Simulation summary

We ran r²SCAN on HSE06 geometries on $\mathrm{Va_{O}}$ in monoclinic hafnia [P2$_{1}$/c] (charge -1, spin 1/2, on the O site with 4 Hf at a mean 2.20 Å, about C1 symmetry, nucleus: O with 4 Hf at 2.12 to 2.24 Å, 3.91 Å from the atom with the most spin) and found that its quadrupole coupling eQVzz/h of ¹⁷O is -1.43 MHz and its net spin on the atom (in its Voronoi cell) is 0.055 electrons.
When the ($\mathrm{N_{O}}$–$\mathrm{Ga_{Si}}$) defect complex in alpha-quartz silicon dioxide [P3$_{2}$21] (charge +1, spin 1/2, about C1 symmetry, nucleus: O with 2 Si at 1.58 to 1.61 Å, 3.55 Å from the atom with the most spin) is calculated with r²SCAN on HSE06 geometries, the quadrupole coupling eQVzz/h of ¹⁷O is -4.99 MHz and the net spin on the atom (in its Voronoi cell) is 0.011 electrons.